## ordered InTe0.5Se0.5 (P63mc), 2D form, 1L
MACE-MPA-0+D3(BJ) (machine-learned potential) results
energy of cleavage: 0.31 J/m²

## Au2MgF8 (C2/m), 2D form, 1L
rVV10 results
energy of cleavage: 0.36 J/m²